Computed values

La2O3(0001) (hexagonal, hydroxylated, 10.0 OH/nm²), F atom (bonded to 3 La of the surface) of reacted XeF2 (split into Xe (with no bond to the surface) and 2 × F (on La)), surface coverage 0.83 nm⁻² by r²SCAN ΔSCF on r²SCAN+rVV10 geometries (remark: not checked against measurements; one of several forms of this termination; the surface is metastable, as it has a lower form; other products may be lower) → initial-state contribution to the fluorine 1s chemical shift from fluorine bonded to xenon in XeF2 vapour -2.74 eV